Computed values

With RPBE, we obtain for Au self-diffusion along the Σ7 (321)[-111] symmetric tilt grain boundary in fcc Au (remark: the same calculation in r2SCAN missed its lab check) a migration barrier of the Au vacancy (along [-111]) of 0.16 eV, a migration barrier of the Au vacancy (along [1-45]) of 0.35 eV and a migration barrier of the Au self-interstitial (along [-111]) of 0.29 eV.